Computed values

Formula & Space group & System & Functional & Remark & Formation energy [eV] \\
\hline
ordered Mg$_{0.5}$Zn$_{0.5}$Ni$_{2}$ & F$\bar{4}$3m, cubic & neutral $\mathrm{B_{i}}$ defect, 24-atom cell, from the pure elements & r2SCAN & - & 0.82 \\
GdSnO & P4/nmm & neutral Gd vacancy, 24-atom cell, from the pure elements & HSE06 & doubtful: it includes the strain energy of another functional's geometry & 6.67 \\
In7GaAs5Sb3 & R3m & neutral As-on-In antisite (site 5 of 7), 48-atom cell, from the pure elements & LDA & doubtful: it includes the strain energy of another functional's geometry & 1.72 \\
AgBrCl & - & neutral Br vacancy in a sheet, 36-atom cell, from the pure elements & HSE06 & doubtful: it includes the strain energy of another functional's geometry & 0.03 \\
RuSn & Pm$\bar{3}$m, cubic & neutral $\mathrm{V_{Ru}}$ defect, 32-atom cell, Sn-rich & rVV10 & doubtful: it includes the strain energy of another functional's geometry & 0.08 \\
Hf$_{4}$NbN$_{5}$ & I4/m, tetragonal & neutral $\mathrm{V_{Hf}}$ defect, 30-atom cell, from the pure elements & r²SCAN+SOC & doubtful: it includes the strain energy of another functional's geometry & 1.65 \\
ScPd$_{5}$S & P4/mmm, tetragonal & neutral $\mathrm{Sc_{i}}$ defect, 28-atom cell, from the pure elements & PBEsol & - & -0.27 \\
Rb2LaBiS4 & P2/m & neutral Bi-on-La antisite, 32-atom cell, from the pure elements & r2SCAN & - & 5.10 \\
HfMn$_{3}$Pt$_{12}$ & P4/mmm, tetragonal & neutral $\mathrm{Mn_{Pt}}$ defect (site 4 of 5), 32-atom cell, from the pure elements & r²SCAN+rVV10 & doubtful: it includes the strain energy of another functional's geometry & -0.10 \\
TaW$_{3}$N$_{4}$ & Pmm2, orthorhombic & neutral $\mathrm{V_{N}}$ defect (site 3 of 4), 32-atom cell, from the pure elements & PET-OMat-S (machine-learned potential) & - & 1.56 \\
Nb2VMo & F-43m & neutral Mo-on-Nb antisite (next to 4 Mo and 4 Nb), 32-atom cell, from the pure elements & HSE06 & doubtful: it includes the strain energy of another functional's geometry & -0.28 \\
Ca$_{2}$Ir$_{3}$Si & R$\bar{3}$m, rhombohedral & neutral $\mathrm{V_{Ca}}$ defect, 24-atom cell, from the pure elements & r2SCAN & - & 3.05 \\
CeRuSiH & P4/nmm, tetragonal & neutral $\mathrm{V_{Si}}$ defect, 32-atom cell, from the pure elements & PBEsol & - & 4.17 \\
WIrRh2 & Amm2 & neutral Ir-on-W antisite (site 2 of 2), 32-atom cell, from the pure elements & r²SCAN+SOC & doubtful: it includes the strain energy of another functional's geometry & 1.56 \\
Hf$_{2}$Nb$_{2}$C$_{3}$ & P$\bar{1}$, triclinic & neutral $\mathrm{Hf_{i}}$ defect, 35-atom cell, from the pure elements & r2SCAN & - & 6.76 \\
Hf$_{7}$TaC$_{6}$N$_{2}$ & Cm, monoclinic & neutral $\mathrm{V_{Hf}}$ defect (site 6 of 7), 48-atom cell, from the pure elements & r2SCAN & - & 7.79 \\
Ti$_{3}$Co$_{4}$Ni$_{2}$Al$_{3}$ & P4mm, tetragonal & neutral $\mathrm{Ti_{Ni}}$ defect (13-fold site), 48-atom cell, from the pure elements & SevenNet-0 (machine-learned potential) & - & 1.08 \\
ordered GaP$_{0.25}$As$_{0.75}$ & P3m1, trigonal & neutral $\mathrm{P_{Ga}}$ defect (site 6 of 8), 48-atom cell, from the pure elements & r²SCAN+D3(BJ) & doubtful: it includes the strain energy of another functional's geometry & 2.81 \\
TaNb$_{2}$WS$_{8}$ & Imm2, orthorhombic & neutral $\mathrm{V_{Nb}}$ defect, 24-atom cell, from the pure elements & rVV10 & - & 5.21 \\
Mo$_{3}$N$_{2}$ & C2/c, monoclinic & neutral $\mathrm{V_{Mo}}$ defect, 30-atom cell, Mo-rich & SevenNet-0 (machine-learned potential) & doubtful: it relaxed to a cell whose proportions differ from the given one's by over 8% & 0.30 \\
ordered Sn$_{0.5}$Ge$_{0.4375}$Si$_{0.0625}$ & P3m1, trigonal & neutral $\mathrm{V_{Sn}}$ defect (site 4 of 8), 48-atom cell, from the pure elements & HSE06 & doubtful: it includes the strain energy of another functional's geometry & 1.28 \\
Zr3PtNiAuZn3 & P3 & neutral Au-on-Zn antisite, 27-atom cell, from the pure elements & PBEsol & - & -0.09 \\
InTeI & C2/m, monoclinic & neutral $\mathrm{V_{In}}$ defect, 36-atom cell, from the pure elements & HSE06+D3(BJ) & doubtful: it includes the strain energy of another functional's geometry & 3.03 \\
TaNb3O10 & P1 & neutral O vacancy (site 10 of 10), 28-atom cell, from the pure elements & HSE06 & - & 5.52 \\
Mg$_{4}$CdZnSe$_{6}$ & P2/m, monoclinic & neutral $\mathrm{V_{Mg}}$ defect (site 1 of 2), 24-atom cell, from the pure elements & PET-MAD-S 1.6 (machine-learned potential) & - & 4.00 \\
BaSrRhGe & R3m, rhombohedral & neutral $\mathrm{N_{i}}$ defect, 28-atom cell, from the pure elements & PBEsol & doubtful & 0.28 \\
Hf$_{2}$NbS$_{3}$Te$_{3}$ & P3m1, trigonal & neutral $\mathrm{Hf_{i}}$ defect, 36-atom cell, from the pure elements & rVV10 & - & -1.22 \\
dizinc titanate & Imma, orthorhombic & neutral $\mathrm{V_{Ti}}$ defect, 28-atom cell, from the pure elements & r2SCAN & - & 14.36 \\
Zr$_{3}$Ta$_{2}$Ti$_{3}$Si$_{8}$ & Pm, monoclinic & neutral $\mathrm{V_{Ti}}$ defect (site 1 of 3), 32-atom cell, from the pure elements & HSE06 & doubtful: it includes the strain energy of another functional's geometry & 2.63 \\
Ca$_{2}$Cu$_{3}$AlGe$_{4}$ & P$\bar{4}$m2, tetragonal & neutral $\mathrm{Ge_{Cu}}$ defect (8-fold site), 30-atom cell, from the pure elements & PBEsol & - & 1.00 \\
Hf$_{2}$IrAl$_{8}$ & P4/mmm, tetragonal & neutral $\mathrm{O_{i}}$ defect, 33-atom cell, from the pure elements & SCAN & doubtful: it includes the strain energy of another functional's geometry & -3.42 \\
Cs$_{2}$PdH$_{2}$ & Pnnm, orthorhombic & neutral $\mathrm{V_{H}}$ defect, 30-atom cell, from the pure elements & mBEEF & doubtful: it includes the strain energy of another functional's geometry & 1.40 \\